First-principles data

* monoclinic Sn₂Ga₅In₄ in P2/m: r2SCAN heat of formation 0.11 eV per atom
* monoclinic ThCe₂Sr₃As₆ in C2/m: r²SCAN+rVV10 heat of formation -1.55 eV per atom
* orthorhombic Pd₄SbTe in Cmc2₁: r2SCAN heat of formation -0.33 eV per atom
* rhombohedral Ru₂CaBaO₈ in R-3: r2SCAN heat of formation -1.74 eV per atom